DFT results

| formula | space group | case | theory | remark | result | expt. |
|---|---|---|---|---|---|---|
| SO₃ | P2₁/c, monoclinic | +3% biaxial strain in the (001) plane | HSE06+BSE | - | Eb^exc of the direct-exciton ground state 2.322 eV; EX (lowest bright state) 5.561 eV; absorption edge at α = 10 μm⁻¹ 5.430 eV; reflectance (589 nm) 6.529 %; refractive index at 589 nm 1.686 | - |
| CSe₂ | Pa-3, cubic | at 1 GPa | G0W0+BSE | - | Eb^exc of the direct-exciton ground state 1.325 eV; EX (lowest bright state) 2.872 eV; BSE refractive index at 589 nm 2.236 | - |
| C₆H₄F₈N₂O₆ | P-1, triclinic | -1% uniaxial strain along [100] | HSE06+BSE | - | Eb^exc of the direct-exciton ground state 5.292 eV; EX (lowest bright state) 3.864 eV | - |
| TlCs₃F₆ | I4/mmm, tetragonal | - | HSE06+BSE | - | Eb^exc of the direct-exciton ground state 2.193 eV; EX (lowest bright state) 4.143 eV; absorption edge at α = 10 μm⁻¹ 4.026 eV; reflectance (589 nm) 5.601 %; refractive index at 589 nm 1.620 | - |
| Li₂MgSiSe₄ | I-42m, tetragonal | - | HSE06+BSE | - | Eb^exc of the direct-exciton ground state 0.517 eV; reflectance (589 nm) 17.31 %; refractive index at 589 nm 2.425 | - |
| Ca2Ti2SnO8 | C2/m | +3% uniaxial strain along [001] | HSE06+BSE | - | Eb^exc of the direct-exciton ground state 1.053 eV; EX (lowest bright state) 3.823 eV; BSE refractive index at 589 nm 2.155 | - |
| BiLuO₃ | R3c, rhombohedral | - | HSE06+BSE | doubtful | Eb^exc of the direct-exciton ground state 0.501 eV; EX (lowest bright state) 4.168 eV; BSE refractive index at 589 nm 2.313 | - |
| Nb₄SrBaO₁₂ | P2/m, monoclinic | - | HSE06+BSE | - | Eb^exc of the direct-exciton ground state 0.568 eV; EX (lowest bright state) 4.037 eV; BSE refractive index at 589 nm 2.285 | Ba0.5Sr0.5Nb2O6 (alloy, P4bm): refractive index 2.2734 (single crystal, at 632.8 nm, along c, 298 K) |
| CH₄ | I-43m, cubic | - | HSE06+BSE | - | Eb^exc of the direct-exciton ground state 2.010 eV; EX (lowest bright state) 7.441 eV; BSE refractive index at 589 nm 1.519 | - |
| ZrHfO₄ | Cmmm, orthorhombic | +1.5% shear strain between [100] and [001] | HSE06+BSE | - | Eb^exc of the direct-exciton ground state 0.448 eV; BSE refractive index at 589 nm 2.213 | - |
| LiNbO3-type ZnTiO3 | R3c | - | HSE06+BSE | - | Eb^exc of the direct-exciton ground state 0.470 eV; BSE refractive index at 589 nm 2.477 | - |
| Mg2PN3 | Cmc21 | +0.75% uniaxial strain along [001] | HSE06+BSE | - | Eb^exc of the direct-exciton ground state 0.582 eV; reflectance (589 nm) 12.70 %; refractive index at 589 nm 2.107 | - |
| GaSnAgF₆ | P3, trigonal | - | HSE06+BSE | - | Eb^exc of the direct-exciton ground state 2.107 eV; EX (lowest bright state) 4.490 eV; BSE refractive index at 589 nm 1.911 | - |
| GeH₂F₂ | C2/m, monoclinic | - | HSE06+BSE | - | Eb^exc of the direct-exciton ground state 1.196 eV; EX (lowest bright state) 3.794 eV; BSE refractive index at 589 nm 1.863 | - |
| GaLuB₂O₆ | R-3, rhombohedral | +1.5% biaxial strain in the (0001) plane | HSE06+BSE | doubtful | Eb^exc of the direct-exciton ground state 1.380 eV; EX (lowest bright state) 5.736 eV; BSE refractive index at 589 nm 1.924 | - |
| Ta₂LiNaO₆ | R3, rhombohedral | R3 order with 100% unlike pairs | G0W0+BSE | - | Eb^exc of the direct-exciton ground state 0.674 eV; EX (lowest bright state) 4.614 eV; BSE refractive index at 589 nm 2.155 | - |
| PbBi₂SrO₆ | R3, rhombohedral | - | HSE06+BSE | - | Eb^exc of the direct-exciton ground state 0.660 eV; EX (lowest bright state) 2.462 eV; absorption edge at α = 10 μm⁻¹ 2.648 eV | - |
| PbZr₂SrBa₂O₉ | P-3m1, trigonal | - | G0W0+BSE | - | Eb^exc of the direct-exciton ground state 0.885 eV; EX (lowest bright state) 4.294 eV; BSE refractive index at 589 nm 2.186 | - |
| V₂Sr₂O₇ | C2/m, monoclinic | - | HSE06+BSE | - | Eb^exc of the direct-exciton ground state 2.525 eV; EX (lowest bright state) 3.124 eV; BSE refractive index at 589 nm 1.903 | - |
| Nb₂MgO₆ | P-31m, trigonal | on the lattice of MgV2O6 | G0W0+BSE | - | Eb^exc of the direct-exciton ground state 0.835 eV; EX (lowest bright state) 4.184 eV; BSE refractive index at 589 nm 2.341 | - |
| Ca2MnO3 | Immm | - | HSE06+BSE | - | Eb^exc of the direct-exciton ground state 0.689 eV; reflectance (589 nm) 10.26 %; refractive index at 589 nm 1.942 | - |
| BF₂ | P2₁/c, monoclinic | at 0.5 GPa | HSE06+BSE | - | Eb^exc of the direct-exciton ground state 3.441 eV; EX (lowest bright state) 3.385 eV; BSE refractive index at 589 nm 1.494 | - |
| orthorhombic NbKO₃ | - | at 2.5 GPa | HSE06+BSE | - | Eb^exc of the direct-exciton ground state 0.391 eV; EX (lowest bright state) 3.983 eV; BSE refractive index at 589 nm 2.348 | NbKO3 (Amm2) at ambient pressure: refractive index 2.3 |
| InLi₂AgF₆ | R3, rhombohedral | on the lattice of NaLi2InF6 | G0W0+BSE | - | Eb^exc of the direct-exciton ground state 1.536 eV; BSE refractive index at 589 nm 1.536 | - |